DFT results

1. tetragonal CuGa3Sb2Se2 (P-4m2, no. 115): vdW-DF3-opt1 formation energy -0.24 eV/atom
2. tetragonal Sr4Ir4AlCdSi2 (I4mm, no. 107): PET-OMat-S (machine-learned potential) formation energy -0.56 eV/atom